Computed values

Sr2AlNbO6 in Fm-3m; r²SCAN; total (electronic + ionic) dielectric constant 25.6; vs experiment: static permittivity = 19 (ceramic, at 8.3 GHz, sintered in oxygen)
ordered CsGaSe₀.₅Te₁.₅ in C2; r²SCAN; total (electronic + ionic) dielectric constant 10.3
PbBiVO5 in P-1, -1% uniaxial strain along [001]; GGA-PBEsol; total (electronic + ionic) dielectric constant 23.6
InVO₄-V, +1.5% biaxial strain in the (100) plane; r²SCAN; total (electronic + ionic) dielectric constant 30.0
RbKMgH₄ in I4mm; PBEsol+D4; total (electronic + ionic) dielectric constant 7.6
La₃YO₆ in Cm; GGA-PBEsol; total (electronic + ionic) dielectric constant 25.3
Al₂SSe₂ in Imm2; GGA-PBEsol; total (electronic + ionic) dielectric constant 8.8
RbCa₂TaO₅ in Immm; GGA-PBEsol; total (electronic + ionic) dielectric constant 22.2
KNaYScSe₄ in P2/m; r2SCAN+D3(BJ); total (electronic + ionic) dielectric constant 15.6
SnGeSiO₆ in P312, -4.5% biaxial strain in the (0001) plane, other dimensions held; GGA-PBEsol; total (electronic + ionic) dielectric constant 10.9
wurtzite-derived Zn₂PN₃; GGA-PBEsol; total (electronic + ionic) dielectric constant 10.8
TlTeS in P1, +1.5% biaxial strain in the (001) plane; GGA-PBEsol (remark: doubtful); total (electronic + ionic) dielectric constant 52.5
BaCaSn3O8 in Cm; GGA-PBEsol; total (electronic + ionic) dielectric constant 10.4
8H-SiC, +3% uniaxial strain along [1-100]; GGA-PBEsol; total (electronic + ionic) dielectric constant 10.7; vs experiment: unstrained SiC (6H, P63mc): static permittivity = 10 (300 K)
ordered Sn₀.₇₅Ge₀.₂₅O₂ in Immm; r²SCAN; total (electronic + ionic) dielectric constant 12.5
BaO₄Br₂ in Ccce; BLYP+D3(BJ); total (electronic + ionic) dielectric constant 6.7
NaGaSe₂O₈ in C2/m; r²SCAN; total (electronic + ionic) dielectric constant 7.9
Mg₂AgAlSe₄ in I4̄2m, +1.6% biaxial strain in the (001) plane; GGA-PBEsol; total (electronic + ionic) dielectric constant 8.3
Cu₃NbSe₃Te in R3m; r2SCAN+D3(BJ)-ATM; total (electronic + ionic) dielectric constant 8.0
Rb₂InSbTe₄ in P2/m; r²SCAN (remark: doubtful); total (electronic + ionic) dielectric constant 32.8
Li₂HgBr₄ in I4̄2m, at 0.5 GPa; r²SCAN; total (electronic + ionic) dielectric constant 6.5
RbKLi2Se2 in P4mm, -3% biaxial strain in the (110) plane; r2SCAN+D3(BJ); total (electronic + ionic) dielectric constant 7.2
LiCa₂AgBr₆ in R3; GGA-PBEsol; total (electronic + ionic) dielectric constant 8.8
Ag2SrGeCl6 in R3; GGA-PBEsol; total (electronic + ionic) dielectric constant 14.6
Sr₂YAuO₆ in Fm3̄m; GGA-PBEsol (remark: doubtful: two programs disagree under PBEsol); total (electronic + ionic) dielectric constant 65.1
RbB2NbO6 in R-3, on the lattice of KB2NbO6; GGA-PBEsol; total (electronic + ionic) dielectric constant 11.1
Cs₄BeSb₂ in R3̄m, on the lattice of Cs4BeAs2; GGA-PBEsol; total (electronic + ionic) dielectric constant 8.0
RbHgScF₆ in P312, +1.2% uniaxial strain along [11-20]; r²SCAN; total (electronic + ionic) dielectric constant 7.6
ordered Cd₀.₅Hg₀.₂₅Zn₀.₂₅S in Pmm2; GGA-PBEsol (remark: doubtful); total (electronic + ionic) dielectric constant 12.1
NaScPb₂O₆ in R3, -0.5% biaxial strain in the (10-10) plane; r²SCAN; total (electronic + ionic) dielectric constant 15.1
ZnCd2Al2Te6 in P1; GGA-PBEsol; total (electronic + ionic) dielectric constant 10.9
NaLi2BrI2 in I4/mmm, at 1 GPa; AM05; total (electronic + ionic) dielectric constant 14.3